Computed values

crystal & case & method & remark & Hf-177 isotropic HFCC [MHz] & dipolar ¹⁷⁷Hf hyperfine coupling constant T (A∥ = a_iso + 2T) [MHz] \\
\hline
m-hafnium dioxide & interstitial H atom complexed with Ba on the Hf site, charge 0, spin 1/2, about C1 symmetry, nucleus: Hf with 8 O at 2.04 to 2.88 Å, 2.15 Å from the atom with the most spin & DD-PBE0 on HSE06 geometries & this charge is never the stable one; the isotropic part lacks core polarization & -9.72 & -0.51 \\